Compound & Space group & Theory & Lowest zone-centre optic mode frequency (negative when imaginary) [1/cm] \\
\hline
Fe$_{3}$Co$_{3}$Pd$_{2}$Ni$_{4}$ & Cm & EAM (force field) & 73.95 \\